Simulation summary

[PBEsol] FeW3 (Fm-3m, No. 225), (110) surface plane, 4.4 Å thick film: net magnetization = 0.33 μB/atom
[r2SCAN] Zr2Ag (I4/mmm, No. 139): E_form = -0.11 eV atom⁻¹
[LDA] Al6PAs3Sb2 (P1, No. 1), Ge dopant on an As site (GeAs) (site 3 of 3), substitution level 1/6 (remark: doubtful: it includes the strain energy of another functional's geometry): substitution energy E_sub = 1.40 eV
[PBE] CuGaSSe (Cc, No. 9), (010) surface plane, 11.7 Å thick film: VBM depth below vacuum = 5.21 eV